{"compound": "Na2MnCoAs2", "space_group": "P-4m2", "system": "neutral Na vacancy, 24-atom cell", "method": "DFT-PBEsol", "remark": "doubtful", "electronic DOS in a window of about ±0.4 eV centered on the Fermi energy [states/eV per atom]": 0.537, "spin polarization near the Fermi level [%]": -4.93, "M_tot per cell [Bohr magnetons]": 5.233, "largest local magnetic moment (spin contribution) [Bohr magnetons]": 2.245}
{"compound": "Cd4SeS3", "space_group": "Pm-3m", "method": "WC", "remark": "doubtful: it includes the strain energy of another functional's geometry", "excess enthalpy over a mechanical mixture of Fm-3m CdS and Fm-3m CdSe [meV/atom]": 12.52}
{"compound": "ZnCaF4", "space_group": "P4/mmm", "method": "PBE+D3(BJ)", "remark": "doubtful: it includes the strain energy of another functional's geometry", "excess enthalpy over a mechanical mixture of Fm-3m CaF2 and Fm-3m ZnF2 [meV/atom]": 33.76}
{"compound": "W4Nb", "space_group": "R-3m", "method": "MACE-MPA-0 (machine-learned potential)", "G_Hill [GPa]": 132.5, "E_VRH [GPa]": 352.2, "C11 [GPa]": 512.6, "C12 [GPa]": 249.9, "C13 [GPa]": 268.6, "C33 [GPa]": 489.8}
{"compound": "alpha-quartz-type BeF2", "system": "point defect O_F, doped with 5.56% oxygen", "method": "DFT-PBEsol", "M_tot per cell [Bohr magnetons]": 1, "largest local magnetic moment (spin contribution) [Bohr magnetons]": 0.652}
{"compound": "Zn2As3I(001) surface", "space_group": "C2/c", "system": "15.4-Å-thick slab", "method": "DFT-PBE", "nearest-neighbor distance averaged over all atoms [Å]": 2.519, "slab thickness d between the centres of the outermost atoms [Å]": 15.00, "minimum atomic pair distance r_min [Å]": 2.420}
{"compound": "Zr2HfN3(010) surface", "space_group": "C2/m", "system": "14.4-Å-thick slab", "method": "optB88-vdW", "vacuum work function [eV]": 3.49}
{"compound": "Ni3PdSi4", "space_group": "P2_1/m", "system": "point defect O_i×, 32-atom simulation cell, with respect to the elemental phases", "method": "DFT-r2SCAN", "remark": "doubtful: it includes the strain energy of another functional's geometry", "E_form [eV]": 0.32}